According to HSE, a boron substitutional on oxygen in lithium niobite (LiNbO2) (1 in 16) (remark: doubtful) has a net spin magnetisation per cell of 0.405 Bohr magnetons and a maximum spin magnetic moment on a single atom of 0.092 Bohr magnetons.
According to optB86b-vdW, a silicon substitutional on gallium (site 7 of 7) in Ga7P4As3 (space group Cm) (1 in 14) has a calculated maximum gap around the Fermi energy of 0.972 eV and a calculated HOMO-LUMO energy gap ΔEHL of 0.000 eV.
According to PET-OMAD-S (machine-learned potential), Pd4AgAu2 (space group C2/c) has a compression modulus of 169 GPa.
At the r²SCAN level, a neutral Al interstitial in InGa5AlSb7 (space group Cm) (42-atom cell, from the pure elements) (remark: doubtful) shows an energy of formation of 1.87 eV.
According to HSE, MnPSe4 (space group C2/m) has a maximum spin magnetic moment on a single atom of 3.570 Bohr magnetons.
According to r²SCAN+rVV10, a neutral oxygen-site vacancy (next to 3 Cr and 1 Mn) in Mn2Cr3FeO8 (space group R-3m) (28-atom cell, from the pure elements) has an energy of formation of 5.62 eV.
According to TASK, a chromium substitutional on vanadium in vanadyl molybdate (space group P4/n) (1 in 4) has a net spin magnetisation per cell of 4.991 Bohr magnetons and a maximum spin magnetic moment on a single atom of 2.228 Bohr magnetons.
According to HSE, a nickel substitutional on iron (8-fold site) in Fe5Ge3 (space group P6_3/mcm) (1 in 20) has a substitution energy of -0.53 eV.
According to SG4, MgLa2Pd2 (space group P4/mbm) has a D(E) averaged from about 0.4 eV below to about 0.4 eV above EF of 0.710 states/eV per atom.
At the HSE level, a (110) slab of Ca3SnSe4 (about 12 Å thick ({100} on the underlying cubic axes), with Mg for the outermost Ca) shows a CBM depth below vacuum of 3.48 eV.
According to HSE, a lutetium substitutional on scandium (site 2 of 2) in Sc6GeSe2S3 (space group C2/m) (1 in 18) has a D(E) averaged from about 0.4 eV below to about 0.4 eV above EF of 0.356 states/eV per atom.
According to r²SCAN, Zr5Cu2Ga (space group I4/mmm) has a volume of 18.8 Å^3/atom.
At the MACE-MPA-0 (machine-learned potential) level, the Sr2P (10-11) surface (space group R-3m) (11.2 Å film) shows a surface energy γ of 0.45 J/m^2.
According to PET-OMAD-S (machine-learned potential), ordered NbPtS2Te1.5Se0.5 (space group P1) (remark: doubtful: it includes the strain energy of another functional's geometry) has a mixing energy relative to NbPtS2Se2 and NbPtS2Te2 in the Cm structure of -4.551 meV per atom.
At the HSE level, neutral antisite antimony on the nickel sublattice in TmNiSb (space group F-43m) (24-atom cell) (remark: doubtful) shows a net spin magnetisation per cell of 15.82 Bohr magnetons.
According to WC, a neutral Zn vacancy in Ba2Zn2AsSbF2 (space group P4mm) (32-atom cell) has a calculated HOMO-LUMO energy gap ΔEHL of 0.000 eV.
According to PET-MAD-S 1.6 (machine-learned potential), the Cs5HF4 (110) surface (space group I4/m) (13.4 Å film) has a surface energy γ of 0.24 J/m^2.
According to r²SCAN, BaZn2Ge2O7 (space group Cmcm) has a formation energy per atom of -2.09 eV/atom.
According to GGA-PBEsol, RbCuC2 (space group P42/mmc) has a calculated maximum gap around the Fermi energy of 1.774 eV and a calculated HOMO-LUMO energy gap ΔEHL of 1.774 eV.
At the GGA-PBEsol level, a vanadium substitutional on cobalt (6-fold site) in Hf4Co7Ge6 (space group Im-3m) (7.14% V) shows a D(E) averaged from about 0.4 eV below to about 0.4 eV above EF of 0.517 states/eV per atom.
According to r²SCAN, a (10-10) slab of K2AlF6 (about 10 Å thick (on the ordered crystal's own axes), with Rb for the outermost K) has a D(E) averaged from about 0.2 eV below to about 0.2 eV above EF of 1.509 states/eV per atom.
At the HISS level, a hafnium substitutional on zirconium (site 1 of 2) in ordered Zr2CTe0.5Se0.5 (space group P-6m2) (1 in 16) shows a D(E) averaged from about 0.4 eV below to about 0.4 eV above EF of 0.186 states/eV per atom.
According to GGA-PBEsol, TiIrGe (space group P-6m2) has a formation energy per atom of -0.75 eV/atom.
At the HSE level, the strontium metatantalate (11-20) surface (space group P-31m) (10.6 Å film) shows an ionization potential of 8.67 eV.